[PBEsol ΔSCF on HSE06 geometries] Si(001) with an overlayer of SiO2 (model 3), Si atom (bonded to 1 H at 1.49 Å and 3 Si at 2.27 to 2.36 Å; bonded to the added H; 2.0 Å into the Si from the interface) at a Si vacancy with added H (charge +1; 3.1 Å into the Si from the interface) in a stack (remark: atoms' shifts narrowly missed their lab check; one small model of the interface; atoms move off their sites; the frozen core made Si's shifts 12% too large in test molecules): core-level Si 2p binding-energy shift (relative to the same atom without the defect) = 0.13 eV, initial-state part of the Si 2p shift (relative to the same atom without the defect) = 0.00 eV, final-state (screening) part of the Si 2p shift (relative to the same atom without the defect) = 0.13 eV